First-principles data

LDA predicts that cubic Zr4CoIr3Sb4 (P-43m) has a lowest q = 0 optical phonon frequency ν_opt (minus sign if imaginary) of 102.3 cm⁻¹.
GFN1-xTB (tight binding) predicts that orthorhombic ordered Si0.5Ge0.5 (Imm2) has a lowest q = 0 optical phonon frequency ν_opt (minus sign if imaginary) of 81.95 cm⁻¹.